Simulation summary

compound; symmetry; case; theory; remark; result; experimental value
wurtzite-stannite Ag₂ZnGeS₄; -; -; DFT-HSE06; -; "theoretical maximum gap around the Fermi energy 1.898 eV; theoretical ε(lowest unoccupied) − ε(highest occupied) 1.898 eV"; Ag2ZnGeS4 (tetragonal, I-42m): band gap = 2.5 eV
GeSi7; P-4m2; P substituting for Si (site 3 of 8), 3.57% P; optB88-vdW; -; "theoretical maximum gap around the Fermi energy 0.408 eV; theoretical ε(lowest unoccupied) − ε(highest occupied) 0.000 eV"; -
Mo1 Pt3 Ru3 Ta1; #187; Pd_Pt defect, substituted fraction x = 1/9; DFT-PBEsol; -; energy of substitution 0.48 eV; -
In3 Mo1 Zr4; #123; Hf_Zr defect (13-fold site), substituted fraction x = 1/16; DFT-r2SCAN; -; energy of substitution 0.02 eV; -
Ag4 Ba2 Bi1 Sn3; #115; In_Sn defect (4-fold site), substituted fraction x = 1/12; DFT-r2SCAN; -; near-Fermi-level density of states (DOS, window half-width ≈ 0.4 eV) 0.437 states/eV per atom; -
Ca1 Rh1 Si1; #129; (100) surface, film thickness 10.2 Å; rev-vdW-DF2; doubtful: it includes the strain energy of another functional's geometry; surface formation energy 1.38 J/m²; -
Fe1 Ni8 Pt3; #10; Fe_Pt⁰ defect (next to 2 Fe and 10 Ni), 24-atom cell, chemical potentials of the pure elements; DFT-PBEsol; -; defect formation enthalpy ΔH_f 0.36 eV; -
Cs1 H1 O1; #62; (100) surface, film thickness 6.6 Å; DFT-HSE06; -; "height difference between the highest and lowest nuclei in the film 6.397 Å; shortest interatomic distance 0.959 Å"; -